Simulation summary

r2SCAN run on FeNi14Pt (space group #38) finished: magnetic moment = 0.9 Bohr magnetons per atom
PBEsol run on CoFe3Nb2 (space group #194), at 8 gigapascals finished: magnetic moment = 0.3 Bohr magnetons per atom
BLYP run on Co6In2SbSn (space group #187) finished: magnetic moment = 0.6 Bohr magnetons per atom
PBEsol run on AgCu2Ni3 (space group #156) finished: magnetic moment = 0.2 Bohr magnetons per atom
r2SCAN run on Co13Ti3 (space group #187), at 4 gigapascals (remark: doubtful) finished: magnetic moment = 1.0 Bohr magnetons per atom
PBEsol run on Co3CuNi4 (space group #8) finished: magnetic moment = 0.9 Bohr magnetons per atom
r2SCAN run on Pr2Zr2O5S2 (space group I4/mmm), at 7.5 GPa (remark: doubtful: the cell isn't fully relaxed) finished: magnetic moment = 0.4 Bohr magnetons per atom
HISS run on MnFe2Co3 (space group C2/m) finished: magnetic moment = 2.5 Bohr magnetons per atom
N12 run on Li2GaMnSe4 (space group P2/m), spins ferromagnetic finished: magnetic moment = 0.4 Bohr magnetons per atom
r2SCAN run on Co6TaTi (space group #107) (remark: doubtful) finished: magnetic moment = 0.7 Bohr magnetons per atom
TASK run on Ce2LiO6Ru (space group #12) finished: magnetic moment = 0.1 Bohr magnetons per atom
r2SCAN run on Mn3Se4 (space group P63/m), spins alternating (0001) planes finished: magnetic moment = 0.0 Bohr magnetons per atom
HSE12s run on La3FeGaS7 (space group P63), spins ferromagnetic finished: magnetic moment = 0.0 Bohr magnetons per atom
r2SCAN run on Ta3VCrN5 (space group R3m) finished: magnetic moment = 0.4 Bohr magnetons per atom
HSE12s run on Co3Si (space group #221), (111)-layered antiferromagnetic order finished: magnetic moment = 0.0 Bohr magnetons per atom
SCAN+rVV10 run on CaMo2O4 (space group #141) finished: magnetic moment = 0.0 Bohr magnetons per atom